First-principles data

(OH + H)/Si0.5Ge0.5(100) (Si–OH and Ge–H on each dimer, alternate sides of the row), surface Si atom (bonded to O, Si and Ge, and to O of the adsorbate; 1.5 Å below the adsorbate-free surface's top heavy atom) beside reacted CO2 (inserted into a surface Ge-Si bond), coverage 0.82 per nm² | r2SCAN ΔSCF on r2SCAN+rVV10 geometries (remark: one random arrangement of the alloy; other products may be lower) | core-level Si 2p3/2 binding energy (from the vacuum level of the adsorbate-free surface, calibrated to one measured line): 105.42 eV | core-level Si 2p3/2 binding-energy shift (relative to the substrate's own line): 1.79 eV | initial-state part of the Si 2p3/2 shift (relative to the substrate's own line): 1.04 eV | final-state (screening) part of the Si 2p3/2 shift (relative to the substrate's own line): 0.75 eV
clean Si(100)-p(2×2) with buckled dimers, surface Si atom (bonded to 3 Si, and to C of the adsorbate; 0.5 Å below the adsorbate-free surface's top heavy atom) beside reacted Mo(CO)6 (split into C5MoO5 (on Si) and CO (on Si)), coverage 0.85 per nm² | r2SCAN ΔSCF on r2SCAN+rVV10 geometries (remark: its lab check passed, but had no case like this; other products may be lower) | core-level Si 2p3/2 binding energy (from the vacuum level of the adsorbate-free surface, calibrated to one measured line): 105.27 eV | core-level Si 2p3/2 binding-energy shift (relative to the substrate's own line): 1.03 eV | initial-state part of the Si 2p3/2 shift (relative to the substrate's own line): 0.81 eV | final-state (screening) part of the Si 2p3/2 shift (relative to the substrate's own line): 0.22 eV
NiSi(010) (clean surface, Pnma indexing, b = shortest axis), surface Si atom (bonded to H, 4 Ni and Si; 0.1 Å above the adsorbate-free surface's top heavy atom; one of 2 alike) beside reacted Si2H6 (split into H4Si2 (on Ni) and 2 × H (on Si)), coverage 0.89 per nm² | RPBE ΔSCF on r2SCAN+rVV10 geometries (remark: its lab check passed, but had no case like this; the thin slab distorts; the surface is metastable, as it has a lower form; other products may be lower) | core-level Si 2p3/2 binding energy (from the Fermi level, calibrated to one measured line): 99.29 eV | core-level Si 2p3/2 binding-energy shift (relative to the substrate's own line): -0.39 eV
4H-SiC(000-1), with one H on each top C atom | r2SCAN ΔSCF on r2SCAN+rVV10 geometries | core-level Si 2p3/2 binding energy (interior line, about 4 Å deep, from the vacuum level, calibrated to one measured line): 103.43 eV | core-level C 1s binding energy (interior line, about 4 Å deep, from the vacuum level, calibrated to one measured line): 285.88 eV
bare C54-phase TiSi2(001), surface Si atom (bonded to 4 Ti and 3 Si, and to Zn of the adsorbate; level with the adsorbate-free surface's top heavy atom; one of 2 alike) beside intact adsorbed ZnEt2, coverage 0.64 per nm² | RPBE ΔSCF on r2SCAN+rVV10 geometries (remark: its lab check passed, but had no case like this; the thin slab distorts; the surface is metastable, as it has a lower form) | core-level Si 2p3/2 binding energy (from the Fermi level, calibrated to one measured line): 99.06 eV | core-level Si 2p3/2 binding-energy shift (relative to the substrate's own line): -0.01 eV
amorphous SiO2 with 4.1 OH per nm², Si atom (in C6H16NSi; bonded to 2 H and N, and to O of the surface) of reacted SiH3(NiPr2) (split into C6H16NSi (on O) and H (on Si)), coverage 0.69 per nm² | HSE06 ΔSCF on r2SCAN+rVV10 geometries (remark: its lab check passed, but had no case like this; one small patch, and a learned potential made the glass; the surface is metastable, as it has a lower form; other products may be lower) | core-level Si 2p3/2 binding energy (from the vacuum level of the adsorbate-free surface, calibrated to one measured line): 107.57 eV | core-level Si 2p3/2 binding-energy shift (relative to the substrate's own line): -1.35 eV
clean α-Al2O3(0001), Si atom (bonded to 3 H and N) of intact adsorbed SiH3(NiPr2), coverage 0.73 per nm² | HSE06 ΔSCF on r2SCAN+rVV10 geometries (remark: its lab check passed, but had no case like this; at best metastable, as a reacted form is lower) | core-level Si 2p3/2 binding energy (from the vacuum level of the adsorbate-free surface, calibrated to one measured line): 106.43 eV
bare CoSi2(111), ending in a Si-Co-Si trilayer, surface Si atom (bonded to H, 3 Co and 3 Si; 0.1 Å below the adsorbate-free surface's top heavy atom) beside reacted SiH2(NHtBu)2 (split into C8H21N2Si (on Co and Si) and H (on Co and Si)), coverage 0.91 per nm² | r2SCAN ΔSCF on r2SCAN+rVV10 geometries (remark: its lab check passed, but had no case like this; other products may be lower) | core-level Si 2p3/2 binding energy (from the Fermi level, calibrated to one measured line): 99.11 eV | core-level Si 2p3/2 binding-energy shift (relative to the substrate's own line): -0.28 eV | initial-state part of the Si 2p3/2 shift (relative to the substrate's own line): -0.13 eV | final-state (screening) part of the Si 2p3/2 shift (relative to the substrate's own line): -0.15 eV